First-principles data

## MoAl₃B₈ in #69
r2SCAN results
ΔHf: -0.12 eV/atom

## SiB₂N₃ in #44
r2SCAN results
ΔHf: -1.17 eV/atom

## CeTiO₄ in #141
r2SCAN+rVV10 results
ΔHf: -3.48 eV/atom

## SrSnBi2 in P4/mmm
r2SCAN results
ΔHf: -0.42 eV/atom

## tetragonal SmOF
r2SCAN results
ΔHf: -4.14 eV/atom

## TlYSe2 in R-3m
r2SCAN results
ΔHf: -1.62 eV/atom

## CaPbO₃ in #12
r2SCAN results
ΔHf: -1.73 eV/atom

## TlIrCl₆ in #166
rev-vdW-DF2 results
ΔHf: -0.69 eV/atom

## Sn₃SF₄ in #146
r2SCAN results
ΔHf: -1.80 eV/atom

## Na2Pt in P6/mmm
r2SCAN results
ΔHf: -0.18 eV/atom

## YAgS₂ in #113
r2SCAN+rVV10 results
ΔHf: -1.57 eV/atom

## LiMgSCl in #123
r2SCAN results
ΔHf: -1.82 eV/atom

## KBaSb in #216
r2SCAN+rVV10 results
ΔHf: -0.96 eV/atom

## PtIn₈Bi₂ in #123
r2SCAN results
ΔHf: -0.11 eV/atom

## LiSn in #123
PBEsol results
ΔHf: -0.36 eV/atom
observed: LiSn (ζ): formation enthalpy = -70.2 kJ/mol

## Li2MgAs in F-43m
PBE results
ΔHf: -0.36 eV/atom